Computed values

crystal  case  functional  remark  result
GaS monolayer on a polar α-In2Se3 monolayer  2×2 overlayer on a (√3×√3)R30° polar substrate strained to fit, octahedral side up, substrate P↓ (away from GaS)  r2SCAN+rVV10  not checked against measurements  interlayer binding energy 12.12 meV/Å²; interlayer spacing between the facing atomic planes 3.440 Å; electrostatic potential step (vacuum above minus below) -1.208 V; electron transfer from the polar layer to GaS -2.25 ×10¹² cm⁻²
3-layer stack of GaSe in AbbA CaaC AccA stacking  stacking listed bottom to top, anions in uppercase  LDA  not checked against measurements; the LDA lacks long-range dispersion  interlayer binding energy (per interface) 8.85 meV/Å²
an antiparallel bilayer of SnSe2 on HfSe2 sliding from AbC AcB to AbC BaC stacking  sites lettered from the bottom, anions in capitals, strained to a common lattice  LDA  not checked against measurements; the LDA lacks long-range dispersion  interlayer binding energy (in AbC AcB stacking) 12.49 meV/Å²
monolayer WS2 supported by a polar CuInP2S6 monolayer  commensurate 2×2 on 1×1 cell with the polar layer strained, its dipole moment away from WS2, contact on the side without Cu  optB86b-vdW  not checked against measurements  interlayer binding energy 19.34 meV/Å²; interlayer spacing between the facing atomic planes 3.270 Å; electrostatic potential step (vacuum above minus below) -0.415 V